DFT results

HSE06 predicts that Ti2Te3 (titanium telluride) [R-3, No. 148] ((10-10) biaxial strain, ε = +3%) has a density of states within about 0.2 eV of the Fermi level of 0.479 states/eV per atom, an energy relative to the unstrained cell of 14.82 meV/atom and a mean in-plane stress, positive in tension of 3.055 GPa.
rev-vdW-DF2 gives BiIn2SbTe6 [Cm] a density of states within about 0.2 eV of the Fermi level of 0.172 states/eV per atom.